Calculated properties

[LDA on rescaled PBEsol geometries] platinum (#225), surface step with line direction [011] on the (100) plane, 1 ML high, unreconstructed (remark: not checked against measurements; not converged with the slab's thickness or the k-mesh; fitted to a few narrow terraces): A in the step energy per length β(w) = β_0 + A/w² (w = terrace width) = 704 meV Å
[r²SCAN+rVV10 on rescaled PBEsol geometries] cobalt (#194), [1-100]-oriented open step edge on the (0001) face, 1 ML high, unreconstructed (remark: not checked against measurements; not resolved from the numerical error): A in the step energy per length β(w) = β_0 + A/w² (w = terrace width) = 37 meV Å